Simulation summary

m-HfO$_2$, Co$_\text{Hf}$ defect, charge -2, 3 unpaired electrons, no free-carrier scattering, 1e20 defects/cm³, axes a < b < c by HSE06 (partly with r²SCAN force constants) + T-matrix and Boltzmann transport (remark: the same calculation in r2SCAN missed its lab check on dopants that give free carriers; the defect's scattering is probably a little low; leaves out scattering by the defect's spin or reorientation; the host's anharmonic force constants fit less well than usual) => lattice thermal conductivity at 300 K (along a) 11.5 W/(m K), lattice thermal conductivity at 300 K (along b) 12.3 W/(m K), lattice thermal conductivity at 300 K (perpendicular to a and b) 10.0 W/(m K)
the reaction CH3C(C)NH2* → CH3C(C)NH* + H* on Pt(111) by harmonic transition-state theory on r²SCAN+rVV10//rev-vdW-DF2 (remark: the same calculation in rev-vdW-DF2 missed its lab check on barriers) => log10 of the forward rate constant in s⁻¹ (200 °C) 3.4, log10 of the forward rate constant in s⁻¹ (300 °C) 5.2, log10 of the forward rate constant in s⁻¹ (400 °C) 6.4, log10 of the backward rate constant in s⁻¹ (300 °C, per site at unit coverages) 8.4
sapphire (Al$_2$O$_3$), Zr$_\text{Al}$–C$_\text{O}$ complex, charge +1, C1 symmetry by PBEsol at r²SCAN's lattice => bond length C-O (at the defect, 80-site cell, one k-point) 1.641 Å
(101) surface of α-cristobalite SiO$_2$ with Si-CH$_3$ groups at a coverage of 4.9 nm⁻², O atom (in O4Ru; bonded to Ru, and to Si of the surface) of reacted RuO4 (turned into CH3O4Ru (with CH3 from the slab, on Si)), coverage 0.61 per nm² by HSE06 ΔSCF on r²SCAN+rVV10 geometries (remark: its lab check passed, but had no case like this; other products may be lower) => core-level O 1s binding energy (from the vacuum level of the adsorbate-free surface, calibrated to one measured line) 536.53 eV, core-level O 1s binding-energy shift (relative to the substrate's own line) -0.22 eV
AlH(CH$_3$)$_2$* → AlH(CH$_3$)* + CH$_3$* step on a mixed Al/Sc-terminated Al$_3$Sc(111) slab carrying 8.6 co-adsorbed CH$_3$ per nm² beforehand, 1.16 nm² cell by RPBE//rev-vdW-DF2 (remark: the layer rearranges into a higher form than its reference, and a lower one may exist) => reverse activation barrier from the separately adsorbed products 0.51 eV
gaseous SiBr(NMe2)2, name: bromobis(dimethylamido)silicon by G0W0@ωB97X-D3(BJ)//ωB97X-D3(BJ) (remark: not checked against measurements) => binding energy of occupied level 1 (counted from the highest, with levels of like energy grouped) 7.5 eV, binding energy of occupied level 2 (counted from the highest, with levels of like energy grouped) 8.8 eV, binding energy of occupied level 3 (counted from the highest, with levels of like energy grouped) 9.1 eV, binding energy of occupied level 4 (counted from the highest, with levels of like energy grouped) 9.7 eV, binding energy of occupied level 5 (counted from the highest, with levels of like energy grouped) 10.5 eV, binding energy of occupied level 6 (counted from the highest, with levels of like energy grouped) 10.6 eV
thermal ALD of RuAl on Al-terminated RuAl(100) from Ru(dmbd)(CO)3, then Al(CH3CH(CH2)CH3)3, doses: 10 Pa for 2 s then 100 Pa for 10 s, with 5 s purges, dmbd: 2,3-dimethylbutadiene by a mean-field microkinetic model on rev-vdW-DF2 (worse than guessing on published processes) (remark: this model missed its lab check; growth from the precursor alone may be false; the model has no sink for the precursor's carbon, so any that stays limits growth; no growth of RuAl, with solid Al2O3 favoured; that may be false, as this functional puts deposition too far uphill; the co-reactant alone keeps depositing its own metal; not yet steady) => net Al growth per cycle (100 °C) 0.055 atoms/nm²
amorphous In-Ga oxide (In:Ga = 2:1), O atom (bonded to 3 In and 1 Ga at 1.90 to 2.31 Å), defect-free, quenched sample 5 by r²SCAN with semicore states (remark: such values missed their lab check; a learned potential made the glass) => quadrupole coupling C_Q of ¹⁷O -2.42 MHz
reaction Rh(acac)(cod)* → Rh(cyclo[CH2CH2CHCHCH2CHCHCH])(acac)* + H* on Rh(100), acac: acetylacetonate, cod: 1,5-cyclooctadiene by optB88-vdW//rev-vdW-DF2 (remark: the same calculation in rev-vdW-DF2 missed its lab check) => activation barrier from the adsorbed reactant 0.60 eV, energy of the transition state relative to the gas-phase reactant -2.63 eV
pristine β-Ga$_2$O$_3$(010), C atom (bonded to 2 C and N) of intact adsorbed aniline, coverage 0.73 per nm² by r²SCAN ΔSCF on r²SCAN+rVV10 geometries (remark: not checked against measurements; the surface is metastable, as it has a lower form) => core-level C 1s binding-energy shift (relative to C bonded to N and 2 C in gaseous aniline) 0.81 eV, initial-state part of the C 1s shift (relative to C bonded to N and 2 C in gaseous aniline) 2.18 eV, final-state (screening) part of the C 1s shift (relative to C bonded to N and 2 C in gaseous aniline) -1.37 eV
HfF$_4$ (100), ligand transfer F* + Ti(NMe2)4 → NMe2* + TiF(NMe2)3, which hands NMe2 to a top Hf atom (originally bonded to 6 F), 1.52 nm² cell by transition-state theory on r²SCAN+rVV10 (remark: this method missed its lab check on barriers; a higher saddle may lie on the way; a lower path may exist; the products lie above the transition state) => log10 of the rate constant of crossing the barrier in s⁻¹ (from the adsorbed state, 150 °C) 10.7, log10 of the rate constant of crossing the barrier in s⁻¹ (from the adsorbed state, 250 °C) 11.1, log10 of the rate constant of crossing the barrier in s⁻¹ (from the adsorbed state, 350 °C) 11.4
ordered Hf$_{0.5}$Zr$_{0.5}$O$_2$ (space group Pc, No. 7), La$_\text{Hf}$–Al$_\text{Zr}$ complex, polar orthorhombic phase, Hf and Zr in alternate (001) planes, charge -2 by r²SCAN (remark: such values missed their lab check, which had only other elements) => initial-state Zr 3d binding-energy shift from the perfect crystal (one atom 4.4 Å from the defect's centre) -0.49 eV
amorphous ternary oxide containing indium and zinc in a mole ratio of 1 to 1, O atom (bonded to 2 In and 2 Zn; 3.20 Å from the defect) at interstitial H (charge -1; as a hydroxyl; nearest metals Zn at 2.5 Å, Zn at 2.6 Å, Zn at 2.7 Å, In at 2.9 Å and Zn at 3.2 Å) by HSE06 on r²SCAN geometries (remark: such values missed their lab check; a learned potential made the glass; it may ionize in a larger cell; metals trap two of the electrons, and in HSE06 such forms are almost never as stable as charge +1) => quadrupole coupling C_Q of ¹⁷O 2.61 MHz
Hf$_{0.5}$Zr$_{0.5}$O$_2$:(Y,H) in the polar Pca2₁ phase, 6.25% cation-site Y and 3.12% anion-site H, stress-free, one quasi-random Hf15Zr15Y2O62H2 cell by r²SCAN+rVV10 => mean Born effective charge of Y 3.90 e, mean Born effective charge of Hf 5.22 e, mean Born effective charge of Zr 5.29 e, mean Born effective charge of O -2.64 e, mean Born effective charge of H -0.95 e
fluorine adatom on oxygen-precovered ruthenium (0001) (13.8 × 10¹⁴ O atoms/cm²), 1.02 nm² cell by rev-vdW-DF2 => shortest bond from adsorbate F to surface Ru 1.96 Å
O interstitial near the amorphous Al$_2$O$_3$/amorphous InGaZn$_4$O$_7$ interface, 0.1 Å into the amorphous Al2O3 from interface 1, bonded to 2 O at charge +2, bonded to 2 Al + 3 Zn at charge -2 by HISS (remark: one site in one model; the defect moves or rebonds away from this site; not converged with the cell's size; its depth differs with its charge; the same calculation in HSE06 missed its lab check) => effective correlation energy U (charge 0) 1.14 eV
hydroxylated m-ZrO$_2$(001) at a bridging OH coverage of 7.5 nm⁻², N atom (in C6H18HfN3; bonded to 2 C and Hf, and to Zr of the surface) of the adsorbed product of the step O-H* + Hf(NMe2)4 → O-Hf(NMe2)3* + HNMe2, coverage 0.93 per nm² by PBEsol ΔSCF on r²SCAN+rVV10 geometries (remark: not checked against measurements; the product may have lower forms) => core-level N 1s binding-energy shift (relative to N bonded to 2 C and Hf in gaseous Hf(NMe2)4) -0.17 eV
Ge(100)(2×1)-H (one H atop each dimer atom) with 4.7 Br per nm² substituted for H, removal of one surface atom as GeBr2(g), 1.28 nm² cell by RPBE//r²SCAN+rVV10 (remark: not checked against measurements; an upper bound) => removal energy (at the easiest site found, with any ligands taken from the surface) 1.96 eV
tetragonal (P42/nmc) Hf$_{0.5}$Zr$_{0.5}$O$_2$ co-doped with 6.25 at.% Sc and 6.25 at.% P (cation basis), stress-free, one quasi-random Hf14Zr14Sc2P2O64 cell by r²SCAN+rVV10 (remark: this method missed its lab check; the tetragonal cell is distorted, and is tetragonal only on average; the cell is held, and may deform if free; linear only in small fields) => mean static permittivity (at fixed strain) 37.0, lowest principal static permittivity (at fixed strain) 25.0, middle principal static permittivity (at fixed strain) 33.6, highest principal static permittivity (at fixed strain) 52.6
GaF$_3$ (amorphous), ligand transfer F* + Hacac → acac* + HF, which hands acac to a top Ga atom (originally bonded to 5 F), 1.39 nm² cell by HSE06-D3(BJ)//r²SCAN+rVV10 (remark: r2SCAN+rVV10 missed its lab check on barriers; a lower path may exist; one site of one small amorphous model; other bonds change too; the product has a lower form) => overall barrier (largest rise from any state to a later one, desorption included) 1.55 eV
hexagonal La$_2$O$_3$, O$_\text{i}$–Y$_\text{La}$ complex, charge -1, spin 1/2, about Cs symmetry, nucleus: O with 4 La at 2.28 to 2.44 Å and 1 O at 2.51 Å, 2.51 Å from the atom with the most spin by HSE06 (remark: this charge is never the stable one) => isotropic ¹⁷O hyperfine coupling a -6.16 MHz, axial ¹⁷O hyperfine coupling b (A∥ = a + 2b) -4.29 MHz, quadrupole coupling eQVzz/h of ¹⁷O 1.09 MHz, field-gradient asymmetry η 0.66, net spin on the atom (in its Voronoi cell) 0.022 electrons, net s spin on the atom (in its PAW sphere) 0.001 electrons
bare Ta(110) surface, Cl atom (in ClSi; bonded to Si) of reacted Si2Cl6 (split into ClSi (on Ta), 5 × Cl (on Ta) and Si (on Ta)), coverage 0.81 per nm² by r²SCAN+rVV10 (remark: other products may be lower) => bond length Cl-Si 2.07 Å, height above the adsorbate-free surface's top heavy atom 3.8 Å
H-terminated Si(100)-(2×1) (one H per dimer atom), band of the C-H stretch of CH bonded to two C (2 modes per cell) at the reacting site after the step Si-H* + Ir(acac)3 → Si-Ir(acac)2* + Hacac, 1.2 nm² cell by rev-vdW-DF2 (remark: the product may have lower forms) => mean length of the stretching bonds 1.092 Å
amorphous AlOF, ligand transfer F* + B(CH3)3 → CH3* + BF(CH3)2, which hands CH3 to a top Al atom (originally bonded to 4 F and 2 O), 1.39 nm² cell by rev-vdW-DF2//r²SCAN+rVV10 (remark: not checked against measurements; one site of one small amorphous model; the starting site has a lower form) => adsorption energy before reaction (negative if bound) -0.30 eV, reaction energy (from the separated reactants to the separated products) 0.71 eV, reaction energy (from the separated reactants to the adsorbed products, before desorption) 1.00 eV
cubic GaP, V$_\text{P}$–Te$_\text{P}$ complex, in its lowest form at each charge by r²SCAN (remark: not checked against measurements) => relaxation volume (charge +2, Fermi level at the valence band top) 12.0 Å³, relaxation volume (charge +2, Fermi level at the conduction band bottom) 5.9 Å³, slope of the formation energy with tensile biaxial strain in the (001) plane (charge +2, Fermi level at the valence band top, minimum over orientations) -100 meV/%, slope of the formation energy with tensile biaxial strain in the (001) plane (charge +2, Fermi level at the valence band top, maximum over orientations) -28 meV/%, slope of the formation energy with tensile strain under uniaxial stress along [110] (charge +2, Fermi level at the valence band top, minimum over orientations) -63 meV/%, slope of the formation energy with tensile strain under uniaxial stress along [110] (charge +2, Fermi level at the valence band top, maximum over orientations) 36 meV/%
hafnon (HfSiO$_4$), Si$_\text{Hf}$–N$_\text{O}$ complex, charge 0, spin 1/2, about Cs symmetry, nucleus: O with 1 Si at 1.63 Å and 2 Hf at 2.12 to 2.28 Å, 2.92 Å from the atom with the most spin, mean of 2 alike by HSE06 => isotropic ¹⁷O hyperfine coupling a -1.00 MHz, axial ¹⁷O hyperfine coupling b (A∥ = a + 2b) -1.90 MHz, quadrupole coupling eQVzz/h of ¹⁷O -3.12 MHz, field-gradient asymmetry η 0.85, net spin on the atom (in its Voronoi cell) 0.009 electrons, net p spin on the atom (in its PAW sphere) 0.007 electrons
amorphous ternary oxide containing indium and gallium in a mole ratio of 1 to 2, O atom (neighbours Ga at 1.89 Å (which has 5 O), Ga at 2.07 Å (5 O), In at 2.09 Å (5 O), In at 2.22 Å (6 O); 3.97 Å from the defect) at an O vacancy (charge +2; the missing O was bonded to 2 In and 1 Ga; nearest metals Ga at 2.1 Å, In at 2.4 Å, In at 2.7 Å, Ga at 3.0 Å and Ga at 3.4 Å) by r²SCAN with half a core hole (remark: such values missed their lab check; a learned potential made the glass) => shift of the onset of the O K-edge absorption (relative to the same atom without the defect) 0.34 eV, shift of the centroid of the O K-edge absorption (relative to the same atom without the defect) 0.47 eV
bare W(110) surface, S atom (bonded to 4 W of the surface) of reacted COS (split into CO (on W) and S (on W)), coverage 0.88 per nm² by r²SCAN+rVV10 (remark: other products may be lower) => shortest bond length S-W (to the surface) 2.39 Å, longest bond length S-W (to the surface) 2.89 Å, height above the adsorbate-free surface's top heavy atom 1.7 Å
amorphous NbN with one added Nb atom, relaxed from the largest voids, mean over sites by r²SCAN (remark: a learned potential made the glass) => Bader charge of Nb (at rest) 1.39 e, Bader volume of Nb (at rest) 12.7 Å³, magnetic moment of Nb (at rest) 0 μB, distance from Nb to its nearest atom (at rest) 2.10 Å
the gas-phase dissociation Fe(CO)4(PMe3) → Fe(CO)4 + PMe3 by ωB97M-V//ωB97X-D3(BJ) (remark: not checked against measurements; the double hybrid and the other functionals disagree; a ground state's spin is unsure) => bond dissociation energy at 0 K 1.86 eV
wurtzite AlN (space group P63mc), Be on Al's site next to Ge on Al's site, charge +1, spin 1/2, about C1 symmetry, nucleus: Al with 4 N at 1.86 to 1.90 Å, 1.89 Å from the atom with the most spin by HSE06 (remark: the isotropic part lacks core polarization) => principal ²⁷Al hyperfine value (smallest in size) -25.3 MHz, principal ²⁷Al hyperfine value (middle in size) -28.1 MHz, principal ²⁷Al hyperfine value (largest in size) -28.9 MHz
surface step SiH$_3$SiH$_2$SiH$_2$* → SiH$_2$SiH$_2$* + SiH$_3$* on molybdenum/silicon-terminated tetragonal MoSi$_2$(110) by harmonic transition-state theory on RPBE//rev-vdW-DF2 (remark: a bond is so stretched that an adsorbate may be little more than its pieces) => log10 of the forward rate constant in s⁻¹ (200 °C) 8.4, log10 of the forward rate constant in s⁻¹ (300 °C) 9.2, log10 of the forward rate constant in s⁻¹ (400 °C) 9.7